the SrGa₂Sb₂O₇(0001) surface (R32) (terminated by a half layer of O, with Sb beneath, from the bulk band edges) was studied in HSE, where its EA equals 2.77 eV. Within r2SCAN+rVV10, the (101̄0) surface of CdS (cadmium sulfide) (P6₃mc) (terminated by a half layer of CdS, with CdS beneath, from the bulk band edges) is found to have an EA of 4.84 eV. As measured, CdS (wurtzite, P63mc) has an electron affinity of 4.73 eV. the BiVSbO₆(110) surface (C2/c) (Bi₂O₄-terminated, with VSb beneath, from the bulk band edges) was studied in HSE, where its EA equals 3.51 eV. The (101̄10) surface of TlTbSe₂ (thallium terbium selenide) (R3̄m) (Se-terminated, with TlTb beneath, from the bulk band edges) was studied in HSE (remark: 4f levels left out), where its EA equals 2.86 eV. The (110) surface of TaVO₄ (tantalum vanadium oxide) (I4₁md) (terminated by 2 O, with TaV beneath, from the bulk band edges) was studied in r2SCAN+U, where its EA equals 5.12 eV. The (0001) surface of LiPdGaF₆ (lithium palladium gallium fluoride) (P3̄1c) (terminated by a half layer of Pd, with 3 F beneath, from the bulk band edges) was studied in HSE, where its EA equals 5.41 eV. The (101) surface of Cs4PbO4 (P21/c) (ending in 2 O over O, from the bulk band edges) was studied in r2SCAN+rVV10, where its EA equals 1.39 eV. the CuAu-ordered Ga₀.₅Al₀.₅As(001) surface (P4̄m2) (terminated by a half layer of Ga, with As beneath, from the bulk band edges) was studied in HSE, where its EA equals 3.42 eV. Within r2SCAN+rVV10, the (111) surface of BaSe₂ (barium selenide) (C2/c) (Se-terminated, with Ba, Se and Se beneath, from the bulk band edges) is found to have an EA of 3.70 eV. The (010) surface of GSO (Gd₂SiO₅) (O-terminated, with GdO beneath, from the bulk band edges) was studied in r²SCAN, where its EA equals 1.98 eV. Within r²SCAN, the ZnAlAsS(112̄0) surface (R3m) (ZnAlAsS-terminated, with ZnAlAsS beneath, from the bulk band edges) is found to have an EA of 3.80 eV. The (100) surface of Mn₂TiO₄ (manganese titanium oxide) (P4₃22) (terminated by a half layer of O, with Mn₃Ti beneath, from the bulk band edges) was studied in HSE, where its EA equals 2.96 eV. Within HSE, the InGaAsP(011̄8) surface (R3m) (InP-terminated, with GaAs beneath, from the bulk band edges) is found to have an EA of 4.25 eV. Within HSE, the (100) surface of Ca₂PtO₄ (calcium platinum oxide) (Pbam) (O-terminated, with O and Ca beneath, from the bulk band edges) is found to have an EA of 3.01 eV. Within r2SCAN+rVV10, the ordered Mg₀.₂Hg₀.₈S(001) surface (I4̄m2) (terminated by a half layer of Hg, with S, Hg, S, Hg, S and Hg beneath, from the bulk band edges) is found to have an EA of 5.29 eV. Within r²SCAN, the (001) surface of LaY₂TaO₇ (lanthanum yttrium tantalum oxide) (Cmcm) (terminated by 2 O, with LaTa beneath, from the bulk band edges) is found to have an EA of 1.55 eV. Within r²SCAN, the (111) surface of half-Heusler TiCoSb (F-43m) (ending in Ti over Co, from the bulk band edges) is found to have an EA of 2.83 eV. The (010) surface of Y3AlO6 (Cmc21) (ending in 2 O over O, from the bulk band edges) was studied in HSE, where its EA equals 1.88 eV. The (001) surface of thenardite (Na₂SO₄) (Fddd) (terminated by 2 O, with Na₂S beneath, from the bulk band edges) was studied in r²SCAN, where its EA equals 1.46 eV. The (001) surface of SrGa₂S₄ (strontium gallium sulfide) (Fddd) (terminated by a half layer of Sr, with S beneath, from the bulk band edges) was studied in r²SCAN, where its EA equals 1.35 eV. Within r2SCAN+rVV10, the MnTe₂S₆(101̄) surface (C2/m) (S-terminated, with Te beneath, from the bulk band edges) is found to have an EA of 5.06 eV. Within r²SCAN, the (001) surface of BaSO4 (Pnma) (ending in O over O and Ba, from the bulk band edges) is found to have an EA of 0.23 eV. The (101) surface of BaZrO3 (Imma) (ending in BaO over ZrO2, from the bulk band edges) was studied in r²SCAN, where its EA equals 0.22 eV. The (100) surface of Ca4GeSe5 (I4) (ending in GeSe over CaSe, from the bulk band edges) was studied in r2SCAN+rVV10, where its EA equals 2.84 eV.